cubic InTi [Pm$\bar{3}$m, No. 221]; GGA-PBE (remark: doubtful); N(E) within ~0.2 eV of E$_{F}$: 1.331 states/eV per atom; maximum spin magnetic moment on a single atom: 0.316 Bohr magnetons